Calculated properties

We ran r²SCAN molecular dynamics on the recoil ejection of TiO2 from the surface of initially bare TiN(100) slab with O in place of N at 5.6 per nm² (17.42 eV outward normal kick, whole TiO2 moiety with shared ligands, anchored by 3 Ti-N and 8 O-Ti bonds, Ti 0.27 Å below the highest atom, 0.71 nm² cell, 0 K, 1 trajectory) and found that its force pulling the TiO2 back (at 8.35 fs) is 4.89 eV/Å, its force pulling the TiO2 back (at 17.23 fs) is 5.60 eV/Å, its force pulling the TiO2 back (at 26.5 fs) is 6.39 eV/Å, its force pulling the TiO2 back (at 36.37 fs) is 5.16 eV/Å, its force pulling the TiO2 back (at 50.58 fs) is 1.91 eV/Å and its force pulling the TiO2 back (at 63.08 fs) is 2.68 eV/Å.